Calculated properties

Formula, Symmetry, System, Method, Result
monoclinic As2 Mn3 O8(011) surface, No. 14, "terminated by half a plane of O, with Mn, half a plane of O and As beneath, from the bulk band edges", HSE06, electron affinity 3.90 eV
tetragonal Nb2 Pt1 Ru1 Sn2(101) surface, No. 122, "terminated by half a plane of Pt, with NbSn and Pt beneath, from the bulk band edges", HSE06, ionization energy 4.87 eV
SrS, Pm-3m, "(110) surface, ending in SrS over SrS", r²SCAN, outer atoms move out from slab middle (Sr) -0.10 Å; outer atoms move out from slab middle (S) -0.02 Å
3R-MoSeS, No. 160, "substitutional F on the S site (F(S)), optimal growth conditions for forming the defect", r2SCAN+rVV10 with HSE06 band edges, formation energy with Fermi level at valence band top (charge +1) 0.72 eV; formation energy with Fermi level at valence band top (charge 0) 1.50 eV; formation energy with Fermi level at valence band top (charge -1) 2.78 eV